Formula & Symmetry & Case & experiment & Method & Theoretical bandgap [eV] \\
\hline
NbVGe2Sb2 & #99 & - & - & PBEsol & 0.00 \\
Tl2ZrSe3 & P21/m & (010) surface, 8.0 Å film & - & mBEEF & 2.19 \\
Cr3N & P6322 & (11-20) surface, 4.6 Å film & - & HSE12s & 0.00 \\
InPtMg & - & (110) thin film, approximately 11 Å thick, with Pb on the outermost In sites & - & PBEsol & 0.00 \\
tetragonal Ru$_2$CeP$_2$ & I4/mmm, No. 139 & (100) slab, film 4.0 angstroms in thickness & - & r2SCAN & 0.00 \\
tetragonal AgYSe$_2$ & P-42$_1$m, No. 113 & (001) slab, film 4.3 angstroms in thickness & - & HSEsol & 3.16 \\
CdScBi & P4/nmm & - & - & r2SCAN & 0.00 \\
orthorhombic Ga$_2$InSb$_3$ & Cmc2$_1$, No. 36 & - & - & PBEsol & 0.00 \\
monoclinic Pt$_4$S$_3$Se$_5$ & Pm, No. 6 & freestanding sheet, 1 monolayer & - & r²SCAN+D3(BJ) & 1.61 \\
α-As2Te3 & C2/m & - & band gap 1.0 eV (298 K) & TPSSh & 0.81 \\
tetragonal ZnCuMg$_4$ & I422, No. 97 & (100) slab, film 13.1 angstroms in thickness & - & PBEsol & 0.00 \\
Hf4TaNb3N4 & I4mm & - & - & HSE06 & 0.00 \\
Rh6Zn5B & Immm & (001) surface, 6.1 Å film & - & HSE06 & 0.00 \\
tetragonal Zn$_3$Ti$_2$Hf & P4/mmm, No. 123 & (110) slab, film 8.9 angstroms in thickness & - & PBEsol+DMFT & 0.00 \\
trigonal PbMg$_2$F$_6$ & P-31m, No. 162 & - & - & HSE06 & 6.75 \\
monoclinic Mo$_2$WSSe$_5$ & Cm, No. 8 & freestanding sheet, 2L & - & GLLB-SC & 1.89 \\